When Ge-H scission by H2O (aq., Ge(GeH3)2(SiH3)-H cluster for SiGe) (3 further explicit waters, in pure water, direct path with no adduct) is calculated with LC-ωPBE-D3(BJ)/SMD//B3LYP-D4 (remark: this method missed its lab check), the Gibbs free energy of the reactant complex relative to the separated reactants at 25 °C is 20.1 kJ mol⁻¹, the G(TS) − ΣG(isolated reactants) at 25 °C for Ge–O formation and Ge–H scission with transfer of 4 H is 197.8 kJ mol⁻¹ and the product-complex free energy at 25 °C, referenced to the free reactants is 28.7 kJ mol⁻¹.
We ran r2SCAN meta-GGA on an O atom (bonded to 1 In and 2 Ga; 3.82 Å from the defect) at an O vacancy (charge 0; the missing O was bonded to 2 In and 2 Ga; nearest metals In at 2.0 Å, In at 2.0 Å, Ga at 2.1 Å, Ga at 2.5 Å and Ga at 3.1 Å) in indium gallium oxide (amorphous, 1 In per 5 Ga) (remark: such values missed their lab check; a learned potential made the glass) and found that its C_Q(¹⁷O) is 5.41 MHz and its quadrupolar asymmetry is 0.72.
We ran RPBE//rev-vdW-DF2 on CH2CHCHCH2 adsorbed on Rh(111) (remark: the same calculation in rev-vdW-DF2 missed its lab check) and found that its binding energy to the surface (negative if bound) is -0.99 eV and its E_f (vs. CH4(g), H2(g)) is 4.08 eV.
When one Ta atom on a free-standing trigonal-prismatic (1H) MoS2 monolayer missing one S atom from its upper face is calculated with r2SCAN+rVV10 (remark: not checked against measurements; from below, a trap on the path costs more to leave), the penetration barrier from above, relative to the landing site is 3.59 eV and the through-layer migration barrier for an atom landing on the lower face, relative to its landing site is 1.94 eV.
When loss of neutral SiH3 on electron ionization of gas-phase Sn(SiH3) to leave Sn⁺ and 2 free electrons is calculated with ωB97M-V//ωB97X-D3(BJ) (remark: not checked against measurements), the thermochemical threshold E_th(0 K) is 9.22 eV.
We ran r2SCAN+rVV10 on the reaction [C4H7O2]* + MoO2Cl2 → Cl* + [C4H7O2]MoO2Cl* at a full inhibitor layer of butanoic acid (bound by nPrCOOH + OH* → C4H7O2* + H2O; 4.5 per nm²) on amorphous Al2O3 surface with an OH density of 7.2 nm⁻² (1.11 nm² cell) (remark: not checked against measurements; in the adsorbed product the ligand only bridges to the surface; one patch of a glass that a learned potential made; the slab has a lower form) and found that its ΔE_rxn (separated reactants → adsorbed products) is 0.39 eV.
When Zn substituting for Sn (ZnSn) in tetragonal rutile SnO2 is calculated with r2SCAN with HSE06 band edges, the upper limit of the stable charge-state range is 1 e and the minimum stable charge q_min is -2 e.
When Ru substituting for Zr (RuZr) in m-ZrO2 (net spin 2 μB at charge 0 and 1 μB at charge -1) is calculated with DD-r2SCAN (remark: such values missed their lab check), the vertical emission energy for radiative capture of an electron by the defect in charge state 0 is 1.98 eV and the vertical defect-to-conduction-band transition energy, initial charge -1 is 3.73 eV.
We ran harmonic transition-state theory on r2SCAN+rVV10//rev-vdW-DF2 on the reaction chain-C6* → 2 CCC* on Al/Ni-terminated NiAl(110) (chain-C6: a chain of bare carbon atoms) (remark: the same calculation in rev-vdW-DF2 missed its lab check on barriers) and found that its log10 k_fwd (s⁻¹) at 200 °C is -2.0, its log10 k_fwd (s⁻¹) at 300 °C is 0.4, its log10 k_fwd (s⁻¹) at 400 °C is 2.1 and its lg(k_rev/s⁻¹) at 300 °C, site-normalised, unit coverages is 5.4.
We ran r2SCAN + T-matrix and Boltzmann transport on Co substituting for Ga (CoGa) in GaP (charge -1, 3 unpaired electrons, no free-carrier scattering) (remark: this method missed its lab check on dopants that give free carriers; the defect's scattering is probably a little low; leaves out scattering by the defect's spin or reorientation; the change in the bonds probably reaches beyond the atoms calculated) and found that its concentration of defects at which the phonon thermal conductivity at 300 K falls by 10% is 5.2e+19 cm⁻³ and its concentration of defects at which the phonon thermal conductivity at 300 K falls by 50% is 7.2e+20 cm⁻³.
When gaseous GaMe2(StBu)⁺ (doublet, cation of: (tert-butanethiolato)dimethylgallium) is calculated with ωB97X-D3(BJ), the energy of zero-point vibrations is 5.338 eV.
When H at a vacancy trap on the W sublattice of WN [Pm-3m, #221] (H next to 3 W, host N displaced off the lattice sites) is calculated with r2SCAN meta-GGA (remark: not checked against measurements), the binding energy of interstitial hydrogen to the vacancy excluding ZPE (positive for attraction) is 0.81 eV and the interstitial H–vacancy binding energy including zero-point energy (positive = attractive) is 0.76 eV.
When the reaction B(CH3)3(g) → B(CH3)2* + CH3* (dissociative adsorption; B(CH3)2 goes to the C atom and CH3 to the Si atom) at two bonded surface atoms (bare Si and bare C) on otherwise H-covered 4H-SiC(11-20) (1.07 nm² cell) is calculated with r2SCAN+rVV10 (remark: not checked against measurements), the reactant adsorption energy (negative if bound) is -0.46 eV and the reaction energy relative to the separated reactants is -2.08 eV.
When hexafluorobutadiene adsorbed on hydroxylated wurtzite ZnO(10-10), with 3.0 terminal OH, 3.0 bridging OH and 3.0 H2O per nm² (coverage 0.75 per nm², reacted: C4HOF6 (with OH from the surface, on Zn)) is calculated with ωB97M-V//r2SCAN+rVV10 (remark: not checked against measurements; other products may be lower), the reactive adsorption energy relative to the gas-phase molecule (negative = exothermic) is -1.29 eV.
We ran transition-state theory with Eckart tunneling on ωB97M-V//ωB97X-D3(BJ) on the gas-phase reaction Al(CH3)3 + SiF(OH)(OSiH3)2 → Al(OSiF(OSiH3)2)(CH3)2 + CH4 (second reactant: a molecular model of a silanol beside a fluoride; surface modeled: silica) (remark: not checked against measurements; overstated, as the saddle lies below the reactants) and found that its log10 of the per-collision reaction probability at 100 °C in the high-pressure limit is -3.7, its log10 of the per-collision reaction probability at 200 °C in the high-pressure limit is -4.4, its log10 of the per-collision reaction probability at 300 °C in the high-pressure limit is -4.8 and its log10 of the per-collision reaction probability at 400 °C in the high-pressure limit is -5.1.
We ran PBEsol + Boltzmann transport on D022 Al3Ti(112) with one adsorbed C atom per cell (110 Å² surface cell) (remark: the same calculation in r2SCAN missed its lab check on pure metals) and found that its non-specularity 1 − p of electron scattering (0 if specular) is 0.910, its thickness-normalized surface resistivity contribution, Δρ·t per surface, thick film, current-direction average is 22.96 μΩ cm nm, its one surface's contribution to (ρ − ρ_0)d in a thick film with current along [11-1] is 28.17 μΩ cm nm, its one surface's contribution to (ρ − ρ_0)d in a thick film with current along [1-10] is 17.74 μΩ cm nm, its diffuse-scattering cross-section of a single defect is 21.6 Å² and its increase in ρt over the clean surface, normalized to 1 defect per nm² is 5.44 μΩ cm nm.